MACE-MPA-0 (machine-learned potential) run on ordered Sn₀.₆Si₀.₄ (I4₁/amd) finished: wavenumber of the lowest-lying optical phonon at the Brillouin zone centre (negative if imaginary) = 33.69 cm⁻¹
LDA run on Al2 Cu3 O6 Sc1 (C2/m) (remark: doubtful) finished: hole effective mass mh* harmonically averaged over directions = 3.322 m0
PBEsol run on C1 F1 O3 Rb1 Sr1 (P-6m2) finished: elastic constant C33 = 100.0 GPa, elastic constant C44 = 16.78 GPa, ν_VRH = 0.287, vL (polycrystal) = 4.710 km/s, transverse sound velocity vt of the polycrystalline aggregate = 2.575 km/s, θD^el = 336.2 K
vdW-DF2 run on C3 Ge1 Si5 Sn3 (Cm), (001) plane strained biaxially by +1.5% finished: E_strain = 5.075 meV per atom, half-trace of the in-plane stress tensor (compression negative) = 2.728 GPa
r2SCAN run on Zr6CN5 (P-31m) finished: cell volume per atom = 12 Å3/atom
r2SCAN run on MnFeB2 (Amm2) finished: wavenumber of the lowest-lying optical phonon at the Brillouin zone centre (negative if imaginary) = 234.9 cm⁻¹
r2SCAN run on zirconium disulfide (Fd-3m) finished: maximum zone-centre phonon frequency ω_max of the modelled cell = 330.1 cm⁻¹
HSEsol run on 2H-CuAlO2 (P63/mmc), -0.8% biaxial strain in the (10-10) plane finished: calculated E_gap = 3.7 eV
mBEEF run on Al1 Ni2 Ti1 (P4/mmm) finished: cell volume per atom = 13 Å3/atom
r2SCAN run on Ir1 Li4 O4 (C2/m) (remark: not the ground state; doubtful) finished: effective mass of electrons = 1.72 m0
HSE06 run on Cs2 Hf1 Na2 Te4 (C222) finished: calculated direct gap Eg,dir = 2.920 eV, hole effective mass mh* harmonically averaged over directions = 0.981 m0
vdW-DF2 run on Ge1 Si1 W1 (P4/mmm) finished: elastic constant C33 = 311.4 GPa, elastic constant C44 = 127.3 GPa, ν_VRH = 0.169, vL (polycrystal) = 5.536 km/s, transverse sound velocity vt of the polycrystalline aggregate = 3.495 km/s, θD^el = 457.3 K
PBEsol run on Al2 As3 Ga1 (Pmn2₁) finished: hole effective mass mh* harmonically averaged over directions = 0.183 m0, modulus of rigidity (Hill average) = 40.78 GPa, E_VRH = 102.8 GPa, ν_VRH = 0.260, hardness (Vickers, empirical estimate) = 6.157 GPa
BEEF-vdW run on D022 TaAl3 (I4/mmm), -1% biaxial strain in the (001) plane (remark: without LO-TO splitting) finished: top zone-centre optical mode = 367 cm⁻¹
LDA run on ordered ZnS₀.₂₅Se₀.₂₅Te₀.₅ (I-42m) finished: cell volume per atom = 24 Å3/atom
rev-vdW-DF2 run on InGaSSe (Cm), -1.5% biaxial strain in the (001) plane finished: E_strain = 2.178 meV per atom, half-trace of the in-plane stress tensor (compression negative) = -1.018 GPa